Computed values

Crystal & Space group & Case & Theory & Remark & Distance between the Nb-N neighbours that the load stretches most (at 0% shear strain) [Å] & Distance between the Nb-N neighbours that the load stretches most (at 1.4% shear strain) [Å] & Distance between the Nb-N neighbours that the load stretches most (at 3.5% shear strain) [Å] & Distance between the Nb-N neighbours that the load stretches most (at 7% shear strain) [Å] & Distance between the Nb-N neighbours that the load stretches most (at 10.5% shear strain) [Å] & Distance between the Nb-N neighbours that the load stretches most (at 14% shear strain) [Å] \\
\hline
niobium nitride (NbN) & #225 & (110)[1-10] shear with a fixed superimposed hydrostatic pressure of 8 GPa, other stresses relaxed to their hydrostatic values, stress and strain in excess of the hydrostatic preload & r2SCAN & in r2SCAN the structure is unstable, or nearly so, even before it's strained & 2.188 & 2.204 & 2.230 & 2.276 & 2.328 & 2.386 \\